Simulation summary

Calculations on the reaction Sc(Me-amd)Cp2(g) + SiH4(g) → ScSi(s) + 5/2 CpH(g) + 3/2 HCN(g) + 13/4 H2(g) + 1/4 N2(g) (Me-amd: N,N'-dimethylacetamidinate) with ωB97M(2) with measured sublimation enthalpies and rev-vdW-DF2's formation energy of the solid (remark: the same calculation in ωB97M-V missed its lab check) yield a reaction enthalpy at 298 K of 5.18 eV.
Calculations on the reaction Ir(EtCp)(cod)(g) + AlH3(N(CH3)3)(g) → IrAl(s) + cyclo[C(CHCH3)CHCHCHCH](g) + N(CH3)3(g) + 4 C2H4(g) (cod: 1,5-cyclooctadiene) with ωB97M(2) with measured sublimation enthalpies and rev-vdW-DF2's formation energy of the solid (remark: the same calculation in ωB97M-V missed its lab check) yield a reaction enthalpy at 298 K of 1.75 eV.
Calculations on the reaction NiCp(NO)(g) + 5 H2O(g) → Ni(s) + 5 CO(g) + 15/2 H2(g) + NO(g) with ωB97M(2) with measured sublimation enthalpies (remark: the same calculation in ωB97M-V missed its lab check) yield a reaction enthalpy at 298 K of 6.67 eV.
With ωB97M-V with measured sublimation enthalpies and rev-vdW-DF2's formation energy of the solid, we obtain for Ti(CH3CH(CH3)O)4 + 4 SiH3Cl → TiSi2 + 4 CH3C(CH3)O + 2 SiCl2 + 8 H2, with TiSi2 as the solid and all other species gaseous (remark: this method missed its lab check) a reaction enthalpy at 298 K of 6.78 eV.
With ωB97M-V with measured sublimation enthalpies, we obtain for the reaction MoO2(acac)2(g) + 4 HCOOH(g) → Mo(s) + 11 HCHO(g) + 3 CO(g) (acac: acetylacetonate) (remark: this method missed its lab check) a reaction enthalpy at 298 K of 12.16 eV.
With ωB97M-V with measured sublimation enthalpies, we obtain for the reaction Ir(hfac)(CO)2(g) + 7/4 O2(g) → Ir(s) + CF3CHO(g) + 3/2 CF2O(g) + 3/2 CO2(g) + 2 CO(g) (hfac: hexafluoroacetylacetonate) (remark: this method missed its lab check) a reaction enthalpy at 298 K of -6.32 eV.
With CCSD(T) with measured sublimation enthalpies and rev-vdW-DF2's formation energy of the solid, we obtain for the reaction WO2Cl2(g) + 5 SiH3CH3(g) → WSi2(s) + SiCl2(g) + 2 SiO(g) + 15/2 H2(g) + 5 CH3(g) a reaction enthalpy at 298 K of 11.81 eV.
Calculations on the reaction Co(acac)2(g) + 1.269 Al(CH3)3(g) → Co(s) + 1.269 Al(acac)(CH3)2(g) + 0.6538 CHCCHCO(g) + 0.4038 CO2(g) + 1.904 CH4(g) (acac: acetylacetonate) with ωB97M(2) with measured sublimation enthalpies (remark: the same calculation in ωB97M-V missed its lab check) yield a reaction enthalpy at 298 K of -1.30 eV.
Calculations on the reaction 1/2 [Cu(Me-amd)]2(g) + 1/2 chd(g) → Cu(s) + HMe-amd(g) + 1/2 C6H6(g) (HMe-amd: N,N'-dimethylacetamidine, Me-amd: N,N'-dimethylacetamidinate, chd: 1,3-cyclohexadiene) with ωB97M-V with measured sublimation enthalpies (remark: this method missed its lab check) yield a reaction enthalpy at 298 K of -0.77 eV.
With CCSD(T) with measured sublimation enthalpies, we obtain for the reaction WCl6(g) + (CH3)3CNH2(g) → W(s) + CH3CCH(g) + HCN(g) + 6 HCl(g) a reaction enthalpy at 298 K of 4.42 eV.
Calculations on the reaction Ru(C6H6)(chd)(g) + 8 H2(g) → Ru(s) + C6H6(g) + 6 CH4(g) (chd: 1,3-cyclohexadiene) with CCSD(T) with measured sublimation enthalpies yield a reaction enthalpy at 298 K of -6.43 eV.
Calculations on the reaction Ti(CH3CH(CH3)O)4(g) + 5 AlH(CH3)2(g) → TiAl(s) + 4 Al(CH3CH(CH3)O)(CH3)2(g) + 3/2 H2(g) + 2 CH4(g) with ωB97M-V with measured sublimation enthalpies and rev-vdW-DF2's formation energy of the solid (remark: this method missed its lab check) yield a reaction enthalpy at 298 K of -4.17 eV.
With ωB97M(2) with measured sublimation enthalpies and rev-vdW-DF2's formation energy of the solid, we obtain for the reaction Ni(CO)4(g) + Al(CH3)3(g) → NiAl(s) + 3/2 C2H6(g) + 4 CO(g) (remark: the same calculation in ωB97M-V missed its lab check) a reaction enthalpy at 298 K of 2.00 eV.
Calculations on the reaction 2 Ni(CH2CHCH2)2(g) + 3 Al(CH3)3(g) → Ni2Al3(s) + 4 CH3CHCH2(g) + 13/4 C2H4(g) + 5/2 CH4(g) with ωB97M-V with measured sublimation enthalpies and rev-vdW-DF2's formation energy of the solid (remark: this method missed its lab check) yield a reaction enthalpy at 298 K of -5.58 eV.
Calculations on the reaction TaH3Cp2(g) + 4 SiH3Cl(g) → TaSi2(s) + 2 CpH(g) + 2 SiH2Cl2(g) + 9/2 H2(g) with ωB97M-V with measured sublimation enthalpies and rev-vdW-DF2's formation energy of the solid (remark: this method missed its lab check) yield a reaction enthalpy at 298 K of -0.81 eV.